[PBEsol] orthorhombic TiTa (010) surface (space group Cmmm, #65), 11.5 Å film: surface energy σ = 2.30 J/m2
[PW91] zinc-blende GaP (space group F-43m), (110) surface, 5.8 Å film: surface energy σ = 0.80 J/m2 [measured: surface energy = 1.5 J/m² (single crystal, (110) face, indentation bend fracture)]